Computed values

We ran HSE06 on cubic Mg4B6O12Se in I-43m and found that its theoretical least direct gap is 6.82 eV and its theoretical band gap with spin-orbit coupling is 6.75 eV.
When tetragonal Mn2HfSe4 in P4_122 is calculated with r²SCAN, the electrons per atom (filled shells, Mn 3d) is 5.3, the band centre from the valence band top (filled shells, Mn 3d) is -3.10 eV, the electrons per atom (filled shells, Hf 5d) is 2.6, the electrons per atom (filled shells, Se 4p) is 4.9 and the band centre from the valence band top (filled shells, Se 4p) is -3.07 eV.